Li11ZrAs5 [Cm] was studied in r²SCAN (remark: without LO-TO splitting), where its highest optical phonon frequency at Γ equals 479 cm^-1.

Within phonons alone in r2SCAN, at 300 K, O-Ti2NbAl is found to have a conduction-electron mean free path at 300 K calculated with r2SCAN plus any correction for spin-orbit interaction of 2.9 nm and a resistivity due to electron-phonon scattering at 300 K of 66.12 micro-ohm cm.

Bi24V2O41 [P222] was studied in r²SCAN, where its density ρ equals 8.81 g/cm³, its energy relative to competing phases equals -9 meV atom⁻¹ and its cohesion energy equals 4.14 eV/atom.

YRuGa2 [Pnma] was studied in PBEsol, where its density ρ equals 7.55 g/cm³, its energy relative to competing phases equals 22 meV atom⁻¹ and its density of states at the Fermi energy equals 0.45 per eV per atom.